{"formula": "ordered Sn0.5Ge0.5S0.5Se0.5", "sg": "No. 26", "xc": "rev-vdW-DF2", "harmonic mean of the directional hole effective masses [m₀]": 0.358}
{"formula": "Mg3Zn2CdS3Se3", "sg": "No. 157", "xc": "PBE+D3(BJ)", "harmonic mean of the directional hole effective masses [m₀]": 0.362, "energy of mixing ΔE_mix (reference states: MgZnSSe and MgCdSSe, both in space group P3m1) [meV/atom]": -5.086}